We ran r²SCAN on silicon replacing germanium (site 1 of 8) in FeY4Ge8 [Pmm2, #25] (on 1 of 16 sublattice sites) and found that its cell length a is 3.967 Å, its unit-cell parameter b is 4.121 Å, its unit-cell edge length c is 16.28 Å, its average bond length at the dopant site (8 nearest neighbors) is 2.964 Å and its volumetric strain based on volume per atom is -0.347 %.

We ran r²SCAN on iron replacing tantalum (3-fold site) in AlTa4C3 MAX phase (dopant: Fe, 4.17%) and found that its cell length a is 3.119 Å, its unit-cell edge length c is 24.04 Å, its average bond length at the dopant site (3 nearest neighbors) is 1.973 Å and its volumetric strain based on volume per atom is -0.859 %.

When nitrogen replacing oxygen (site 1 of 5) in ordered Cd0.125Zn0.875O [Pmm2, #25] (on 1 of 16 sublattice sites) is calculated with r²SCAN, the cell length a is 3.259 Å, the unit-cell parameter b is 13.19 Å, the unit-cell edge length c is 4.561 Å, the average bond length at the dopant site (4 nearest neighbors) is 1.949 Å and the volumetric strain based on volume per atom is -0.076 %.

When nitrogen replacing oxygen in β-ZnCePO (on 1 of 8 sublattice sites) is calculated with PBEsol, the cell length a is 3.929 Å, the unit-cell edge length c is 30.44 Å, the average bond length at the dopant site (4 nearest neighbors) is 2.303 Å and the volumetric strain based on volume per atom is -0.132 %.

When Se substituting for Sb in GaAl5As5Sb [P3m1] (1 in 4) is calculated with r²SCAN, the cell length a is 4.061 Å, the unit-cell edge length c is 19.91 Å, the average bond length at the dopant site (4 nearest neighbors) is 2.575 Å and the volumetric strain based on volume per atom is -0.769 %.

We ran r²SCAN on copper replacing boron in Mg3BN3 [P4/mmm, #123] (on 1 of 8 sublattice sites) and found that its cell length a is 3.080 Å, its unit-cell edge length c is 7.913 Å, its average bond length at the dopant site (2 nearest neighbors) is 1.789 Å and its volumetric strain based on volume per atom is 0.567 %.

We ran r²SCAN on indium replacing rhodium in RhIrLa2P2O2 [P-4m2, #115] (on 1 of 4 sublattice sites) and found that its cell length a is 4.088 Å, its average bond length at the dopant site (4 nearest neighbors) is 2.531 Å and its volumetric strain based on volume per atom is 2.356 %.

When nitrogen replacing oxygen (site 4 of 4) in CoNa4O4 [P-1, #2] (on 1 of 16 sublattice sites) is calculated with HSE06 (remark: not the ground state), the cell length a is 5.698 Å, the unit-cell parameter b is 5.695 Å, the unit-cell edge length c is 8.626 Å, the mean nearest-neighbor distance dNN of the dopant site is 1.656 Å and the volumetric strain based on volume per atom is 0.182 %.